compound	system	method	remark	minimum energy thermochemically required for the reaction at 0 K [eV]
dipolar dissociation (DD) channel e⁻ + C2H5Cl → Cl⁻ + [C2H5]⁺ + e⁻ (gas phase)	parent molecule: chloroethane	ωB97M-V//ωB97X-D3(BJ)	not checked against measurements	8.02
the gas-phase dissociative ionization e⁻ + BH2(iPr) → BH2⁺ + iPr + 2 e⁻	-	PBE0-D3(BJ)//ωB97X-D3(BJ)	not checked against measurements	12.45
the gas-phase dissociative electron attachment e⁻ + Cu(OAc) → Cu + OAc⁻	-	B2GP-PLYP-D3(BJ)//ωB97X-D3(BJ)	not checked against measurements	0.25
dissociative electron ionisation of an isolated NiCl2(AsH3) molecule giving neutral NiCl(AsH3), Cl⁺ and 2 outgoing electrons	-	r2SCAN-D4//ωB97X-D3(BJ)	not checked against measurements; the double hybrid and the other functionals disagree	16.34
gas-phase dissociative electron attachment e⁻ + InH2(NMe3) → InH(NMe3) + H⁻	-	r2SCAN-D4//ωB97X-D3(BJ)	not checked against measurements	1.10
the gas-phase ion-pair formation e⁻ + CuCp(CNMe) → Cu(CNMe)⁺ + Cp⁻ + e⁻	CNMe: methyl isocyanide	PBE0-D3(BJ)//ωB97X-D3(BJ)	not checked against measurements	7.44
gas-phase ion-pair formation e⁻ + InEt3 → InEt2⁺ + C2H5⁻ + e⁻	-	r2SCAN-D4//ωB97X-D3(BJ)	not checked against measurements	8.29
gas-phase dissociative electron attachment e⁻ + MoCp2(NH2) → MoCp(NH2)⁻ + Cp	-	ωB97M-V//ωB97X-D3(BJ)	not checked against measurements	3.14
dissociative electron ionisation of an isolated SiFClBrI molecule giving neutral SiFClI, Br⁺ and 2 outgoing electrons	-	ωB97M-V//ωB97X-D3(BJ)	not checked against measurements	15.61
gas-phase dissociative electron attachment e⁻ + GaH2(SiMe3) → GaH(SiMe3) + H⁻	-	ωB97M-V//ωB97X-D3(BJ)	not checked against measurements	2.53
gas-phase ion-pair formation e⁻ + ZnCl(acac) → ZnCl⁻ + acac⁺ (rearranged) + e⁻	acac: acetylacetonato	PBE0-D3(BJ)//ωB97X-D3(BJ)	not checked against measurements	10.34
reaction ReF4(g) + e⁻ → ReF3(g) + F⁻(g)	-	r2SCAN-D4//ωB97X-D3(BJ)	not checked against measurements	1.59
gas-phase dissociative ionization e⁻ + SiMeF → SiF + CH3⁺ + 2 e⁻	-	CCSD(T)//ωB97X-D3(BJ)	not checked against measurements	13.01
process e⁻ + Re(OH)4 → Re(OH)3⁻ + OH (DEA, gas phase)	-	ωB97M-V//ωB97X-D3(BJ)	not checked against measurements	2.78
gas-phase ion-pair formation e⁻ + butyrolactone → C4H5O2⁺ (SMILES O=C1[CH]CCO1) (rearranged) + H⁻ + e⁻	parent molecule: γ-butyrolactone	r2SCAN-D4//ωB97X-D3(BJ)	not checked against measurements	11.56
dissociative electron ionisation of an isolated CrO2Br2 molecule giving neutral CrO2Br, Br⁺ and 2 outgoing electrons	-	B2GP-PLYP-D3(BJ)//ωB97X-D3(BJ)	not checked against measurements; the double hybrid and the other functionals disagree; spin-contaminated	15.52
gas-phase ion-pair formation e⁻ + Pd(allyl)(NH2) → Pd(allyl)⁺ + NH2⁻ + e⁻	-	PBE0-D3(BJ)//ωB97X-D3(BJ)	not checked against measurements	8.66
the gas-phase dissociative electron attachment e⁻ + CrO2Cl(NH2) → CrO2Cl + NH2⁻	-	ωB97M-V//ωB97X-D3(BJ)	not checked against measurements; unsure, as CCSD(T) disagrees; the double hybrid and the other functionals disagree	2.03
dissociative electron ionisation of an isolated ReH2 molecule giving neutral ReH, H⁺ and 2 outgoing electrons	-	CCSD(T)//ωB97X-D3(BJ)	not checked against measurements; a ground state's spin is unsure	16.20
reaction Sc(SH)(g) + e⁻ → Sc(g) + SH⁺(g) + 2e⁻	-	B2GP-PLYP-D3(BJ)//ωB97X-D3(BJ)	not checked against measurements; a ground state's spin is unsure	13.45
gas-phase dissociative ionization e⁻ + HfI(NMe2)3 → HfI(NMe2)2 + NMe2⁺ + 2 e⁻	-	r2SCAN-D4//ωB97X-D3(BJ)	not checked against measurements; a ground state's spin is unsure; the ion is taken intact, though it has a lower isomer	12.65
gas-phase dissociative ionization e⁻ + SnCl3(dmae) → SnCl3⁺ + dmae + 2 e⁻	dmae: 2-dimethylaminoethoxo	PBE0-D3(BJ)//ωB97X-D3(BJ)	not checked against measurements	12.12
process e⁻ + SnF2(OH) → SnF2 + OH⁻ (dissociative attachment, gas phase)	-	CCSD(T)//ωB97X-D3(BJ)	not checked against measurements	-0.20
the gas-phase dissociative ionization e⁻ + Si(OH)(OtBu)2 → Si(OH)(OtBu) + OtBu⁺ (rearranged) + 2 e⁻	-	ωB97M-V//ωB97X-D3(BJ)	not checked against measurements	8.59
gas-phase dissociative electron attachment e⁻ + GaH2Ph → GaH2 + Ph⁻	-	ωB97M-V//ωB97X-D3(BJ)	not checked against measurements	2.59
the gas-phase dissociative electron attachment e⁻ + FCN → CN⁻ + F	parent molecule: cyanogen fluoride	B2GP-PLYP-D3(BJ)//ωB97X-D3(BJ)	not checked against measurements	1.35
reaction MoSCl4(g) + e⁻ → MoSCl3⁺(g) + Cl(g) + 2e⁻	-	B2GP-PLYP-D3(BJ)//ωB97X-D3(BJ)	not checked against measurements	10.32
the gas-phase dissociative electron attachment e⁻ + NBr3 → NBr2 + Br⁻	-	CCSD(T)//ωB97X-D3(BJ)	not checked against measurements	-2.08
gas-phase ion-pair formation e⁻ + Y(iPr-fmd)2 → Y(iPr-fmd)⁺ + iPr-fmd⁻ + e⁻	iPr-fmd: N,N'-diisopropylformamidinato	B2GP-PLYP-D3(BJ)//ωB97X-D3(BJ)	not checked against measurements	7.75
the gas-phase dissociative electron attachment e⁻ + SiMe2(nBu) → SiMe(nBu) + CH3⁻	-	r2SCAN-D4//ωB97X-D3(BJ)	not checked against measurements	2.94
gas-phase dissociative ionization e⁻ + Mo(iPrCp) → Mo⁺ + iPrCp + 2 e⁻	-	ωB97M-V//ωB97X-D3(BJ)	not checked against measurements	9.20
the gas-phase dissociative electron attachment e⁻ + Mo(O)Et → MoEt + O⁻	-	PBE0-D3(BJ)//ωB97X-D3(BJ)	not checked against measurements	4.49